Computed values

r2SCAN run on Sc/Cl co-substituted polar orthorhombic ZrO2, Sc at 3.12% of the cation sublattice and Cl at 1.56% of the anion sublattice, relaxed lattice parameters and positions (zero stress), one Zr31ScO63Cl SQS, no configurational averaging (remark: not checked against measurements) finished: lattice constant a = 5.301 Å, lattice constant b = 5.084 Å, lattice constant c = 5.109 Å
B2GP-PLYP-D3(BJ)//ωB97X-D3(BJ) run on gas-phase dissociative ionization e⁻ + pyridazine → C4H3N2 (SMILES [c]1ccnnc1) + H⁺ + 2 e⁻ (remark: this method's mean absolute error is over its lab check's limit) finished: thermochemical threshold energy at 0 K = 18.35 eV
optB86b-vdW run on bilayer of WSSe (Se-W-S from the bottom) on MoSSe (S-Mo-Se from the bottom) midway between AbA BcB and AbA CaC stacking, stacking listed bottom to top, anions in uppercase, layers strained to a common in-plane lattice constant (remark: not checked against measurements) finished: electrostatic potential step (vacuum above minus below) = 53.7 mV
HSE06 (partly with r2SCAN force constants) + T-matrix and Boltzmann transport run on c-BP, O_i, 1 × 10²⁰ neutral defects per cubic centimeter (remark: the same calculation in r2SCAN missed its lab check; from a small supercell, whose images affect the defect strongly) finished: mean phonon-defect scattering rate (1.5 THz) = 0.017 ns⁻¹, mean phonon-defect scattering rate (2 THz) = 0.064 ns⁻¹, mean phonon-defect scattering rate (3 THz) = 0.97 ns⁻¹, mean phonon-defect scattering rate (4 THz) = 81 ns⁻¹, mean phonon-defect scattering rate (6 THz) = 64 ns⁻¹, mean phonon-defect scattering rate (8 THz) = 63 ns⁻¹
r2SCAN+rVV10 run on (110) surface of germanium with every outermost atom terminated by a single hydrogen atom, etch step (*Ge)(*GeH)2GeH + HF(g) + H2O(g) → (*Ge)(*GeH)GeHF + *GeH2 + H2O(g) (HF breaking the Ge-Ge chain bond, with H2O as the proton's relay), supercell cross-section 1.36 nm² finished: Ge-F distance at the transition state (a bond that the reaction forms) = 1.91 Å, O-H distance at the transition state (a bond that the reaction forms) = 1.07 Å, Ge-H distance at the transition state (a bond that the reaction forms) = 2.05 Å, F-H distance at the transition state (a bond that the reaction breaks) = 1.34 Å, O-H distance at the transition state (a bond that the reaction breaks) = 1.07 Å, Ge-Ge distance at the transition state (a bond that the reaction breaks) = 3.26 Å
PBE0-D3(BJ)/SMD//B3LYP-D4 with no outer waters run on aqueous conversion of [Co(C2H3O2)(OH)(H2O)4] (octahedral, quartet, ligand bound by 1 carboxyl O) to [Co(C2H3O2)(OH)(H2O)2] (trigonal bipyramidal, quartet, ligand bound by 2 carboxyl O), balanced by liquid water; ligand, in any protonation state: acetate (remark: not checked against measurements) finished: standard Gibbs energy change at 25 °C = -9.1 kJ/mol
ωB97X-D3(BJ) run on gas-phase pre-insertion complex of SiH3N(CH3)2 and SiF2 leading to CH3N(CH3)SiH2SiHF2, singlet state finished: entropy at 298 K and 1 bar relative to the separated reactants = -178.3 J/(mol K), N-Si distance (additional bond between the two reactants) = 2.07 Å, N-Si Mayer bond order (additional bond between the two reactants) = 0.51, total Hirshfeld charge on the first reactant's atoms = 0.28 e
ωB97M-V//ωB97X-D3(BJ) run on breakup of the free negative ion VF3⁻ into VF2 and F⁻ fragments (remark: not checked against measurements) finished: dissociation energy at 0 K = 3.59 eV